Simulation summary

compound	space group	case	theory	formation energy per atom [eV atom⁻¹]
Zr4As5P3	Pm	-	PBEsol	-0.97
In3Al2GaS6	-	sheet	PBEsol	-0.63